Formula; Space group; System; Method; Remark; Result
Fe3PbSi2; P-6m2, No. 187; -; PBEsol+SOC; -; magnetic moment 0.76 μB per atom
ZrSn2Te6; R-3; -; optB88-vdW; -; density of states within about 0.2 eV of the Fermi level 0.760 states/eV per atom
Mg2La2Pd; I4/mmm, No. 139; at the lattice parameters of Mg2Sc2Pd; PBEsol; without LO-TO splitting; highest zone-center phonon 298 cm⁻¹
Cu5Ge; P2/m, No. 10; -; r²SCAN+SOC; -; volume 12.0 Å³ per atom
PdNiCuAl; I-4m2, No. 119; -; r2SCAN; -; volume 12.5 Å³ per atom
dolomite-type CdMgC2O6; R-3; -; PBEsol; without LO-TO splitting; highest zone-center phonon 1418 cm⁻¹
Ga4AsSb3; P-4m2, No. 115; -; LDA; doubtful: it includes the strain energy of another functional's geometry; formation energy -0.14 eV per atom
CdHgSeTe; Pm; -; PET-OMat-S (machine-learned potential); -; volume 33.5 Å³ per atom
CsMgTlF4; I4mm, No. 107; -; PBEsol; -; "hole mass (harmonic mean over directions) 1.214 m_e; shear modulus (Hill average) 12.65 GPa; Young's modulus (Hill average) 33.74 GPa; elastic constant C11 74.73 GPa; elastic constant C12 30.25 GPa"
VInAsF6; P3, No. 143; at the lattice parameters of VInSbF6; mBJ; -; calculated band gap 2.85 eV
Al6P2AsSb3; P3m1, No. 156; -; r2SCAN; -; formation energy -0.41 eV per atom
NiZn8; I4/mmm, No. 139; -; SOGGA; -; volume 13.1 Å³ per atom
SnPbSeTe; P6_3mc, No. 186; at the lattice parameters of SnCdSeTe; HSE06; -; calculated band gap 0.00 eV
Hf3AgAu2Zn6; Immm, No. 71; -; PET-OMat-S (machine-learned potential); -; "transverse speed of sound in a polycrystal 1.624 km/s; elastic Debye temperature 213.2 K"
YZnAsS; R-3m; on the lattice of YZnPS; DD-RSH-CAM; -; calculated band gap 1.65 eV
CoRh2Pt; I-4m2, No. 119; -; LDA; -; magnetic moment 0.55 μB per atom